Calculated properties

Formula; System; Theory; Shortest adsorbate–surface B–Pt distance [angstrom]
BCl3 adsorbed on bare Pt(111); coverage 0.94 per nm², intact; rev-vdW-DF2; 2.10